Computed values

H2AsPZrO6 in P3 by HISS (remark: doubtful: it includes the strain energy of another functional's geometry) => energy of mixing from H2P2ZrO6 and H2As2ZrO6 in the P-3 structure 1.787 meV/atom